Calculated properties

gaseous Ga(vinyl)3⁻ (doublet, anion of: trivinylgallium) was studied in ωB97X-D3(BJ), where its Ga-C distance (center to ligand) equals 1.991 Å and its C-Ga-C angle equals 114 degrees. Within ωB97X-D3(BJ), gaseous GaMe2(NSi2H6) (name: (disilylamido)dimethylgallium) is found to have a Ga-C distance (center to ligand) of 1.957 Å, a Ga-N distance of 1.863 Å, a C-Ga-C angle of 128 degrees, a smallest C-Ga-N angle of 114 degrees and a largest C-Ga-N angle of 118 degrees. gaseous GaMe2(SiMe3)⁻ (doublet, anion of: dimethyl(trimethylsilyl)gallium) was studied in ωB97X-D3(BJ), where its Ga-C distance (center to ligand) equals 2.037 Å, its Ga-Si distance equals 2.418 Å, its C-Ga-C angle equals 110 degrees and its C-Ga-Si angle equals 112 degrees. gaseous GaMe(OMe)2 (name: dimethoxo(methyl)gallium) was studied in ωB97X-D3(BJ), where its Ga-C distance (center to ligand) equals 1.944 Å, its shortest Ga-O distance (center to ligand) equals 1.777 Å, its longest Ga-O distance (center to ligand) equals 1.790 Å, its smallest C-Ga-O angle equals 123 degrees, its largest C-Ga-O angle equals 125 degrees and its O-Ga-O angle equals 112 degrees. gaseous GaMe2(SiH3) (name: dimethyl(silyl)gallium) was studied in ωB97X-D3(BJ), where its Ga-C distance (center to ligand) equals 1.972 Å, its Ga-Si distance equals 2.404 Å, its C-Ga-C angle equals 118 degrees, its smallest C-Ga-Si angle equals 121 degrees and its largest C-Ga-Si angle equals 122 degrees. Within PBE0-D3(BJ), gaseous GaMe3(NH2Me) is found to have a Ga-C distance (centre to ligand) of 1.985 Å, a Ga-N distance (centre to ligand) of 2.171 Å, an intrinsic atomic orbital charge on the central Ga of 0.83 e and a Bader charge on the central Ga of 1.37 e. Within ωB97X-D3(BJ), gaseous GaMe2(NHMe)⁺ (doublet, cation of: dimethyl(methylamido)gallium) is found to have a Ga-C distance (center to ligand) of 1.927 Å, a Ga-N distance of 2.073 Å, a C-Ga-C angle of 149 degrees, a smallest C-Ga-N angle of 105 degrees and a largest C-Ga-N angle of 106 degrees. the Ga(CH₃)₃ + SiH₂Cl₂ → GaH(CH₃)₂ + SiHCl₂CH₃ TS (ligand exchange, gas phase) (on the singlet surface) was studied in ωB97X-D3(BJ), where its Ga-C distance (breaking bond) equals 2.15 Å, its Ga-C Mayer bond order (breaking bond) equals 0.54, its Si-H distance (breaking bond) equals 1.59 Å, its Si-H Mayer bond order (breaking bond) equals 0.56, its Ga-H distance (forming bond) equals 1.73 Å and its Ga-H Mayer bond order (forming bond) equals 0.34. gaseous [GaMe2(NH2)]2 was studied in PBE0-D3(BJ), where its Ga-C distance (centre to ligand) equals 1.965 Å, its Ga-N distance (centre to ligand) equals 2.020 Å, its intrinsic atomic orbital charge on the central Ga equals 0.91 e, its Bader charge on the central Ga equals 1.48 e and its distance between the two central atoms equals 2.942 Å. gaseous GaMe2(NEtMe)⁻ (doublet, anion of: (ethylmethylamido)dimethylgallium) was studied in ωB97X-D3(BJ) (remark: the ion is at best metastable), where its Ga-C distance (center to ligand) equals 2.028 Å, its Ga-N distance equals 1.937 Å, its C-Ga-C angle equals 113 degrees and its C-Ga-N angle equals 108 degrees. gaseous GaMe2(SH)⁻ (doublet, anion of: dimethyl(sulfanyl)gallium) was studied in ωB97X-D3(BJ), where its Ga-C distance (center to ligand) equals 2.028 Å, its Ga-S distance equals 2.357 Å, its C-Ga-C angle equals 113 degrees, its smallest C-Ga-S angle equals 104 degrees and its largest C-Ga-S angle equals 107 degrees. Within ωB97X-D3(BJ), gaseous GaMe2(NH3) (name: amminedimethylgallium) is found to have a Ga-C distance (center to ligand) of 2.005 Å, a Ga-N distance of 2.219 Å, a C-Ga-C angle of 117 degrees and a C-Ga-N angle of 97 degrees.